DFT results

Calculations on Cr2S3 (space group R-3c) with DFT (r2SCAN) yield a magnetic moment of 1.2 μB per atom.